DFT results

| Compound | Symmetry | System | Theory | Remark | Result |
|---|---|---|---|---|---|
| h-BN | P63/mmc | C on B's site next to O on N's site, at the measured lattice, charge 0 | DFT (r2SCAN) | such values missed their lab check | initial-state N 1s binding-energy shift from the perfect crystal (mean over 2 atoms 2.0 Å from the defect's centre) 0.78 eV; initial-state N 1s binding-energy shift from the perfect crystal (mean over 2 atoms 2.5 Å from the defect's centre) 0.28 eV; initial-state N 1s binding-energy shift from the perfect crystal (mean over 2 atoms 3.1 Å from the defect's centre) -0.03 eV |
| wurtzite AlN | P63mc | C on N's site next to Y on Al's site, charge +3 | DFT (r2SCAN) | such values missed their lab check; an unsure alignment | initial-state N 1s binding-energy shift from the perfect crystal (one atom 2.5 Å from the defect's centre) 3.69 eV; initial-state N 1s binding-energy shift from the perfect crystal (one atom 2.8 Å from the defect's centre) 0.93 eV; initial-state N 1s binding-energy shift from the perfect crystal (one atom 2.9 Å from the defect's centre) 1.57 eV; initial-state N 1s binding-energy shift from the perfect crystal (one atom 3.0 Å from the defect's centre) 1.20 eV; initial-state N 1s binding-energy shift from the perfect crystal (mean over 2 atoms 3.1 Å from the defect's centre) 0.81 eV; initial-state N 1s binding-energy shift from the perfect crystal (one atom 3.3 Å from the defect's centre) 1.76 eV |
| β-Si₃N₄ | - | silicon-site hafnium paired with a nitrogen-site vacancy, charge +3, on the N site with 3 Si at 1.73 Å | DFT (r2SCAN) | such values missed their lab check | initial-state N 1s binding-energy shift from the perfect crystal (one atom 3.5 Å from the defect's centre) 2.24 eV; initial-state N 1s binding-energy shift from the perfect crystal (one atom 4.9 Å from the defect's centre) 2.09 eV; initial-state N 1s binding-energy shift from the perfect crystal (one atom 5.2 Å from the defect's centre) 2.22 eV |
| wurtzite GaN | - | gallium-site calcium paired with gallium-site silicon, charge 0 | DFT (r2SCAN) | such values missed their lab check | initial-state N 1s binding-energy shift from the perfect crystal (one atom 3.7 Å from the defect's centre) -1.13 eV |